[rSCAN] In2Sb2TeS3Se2 (space group No. 6) (remark: doubtful: it includes the strain energy of another functional's geometry): enthalpy of formation = -0.32 eV per atom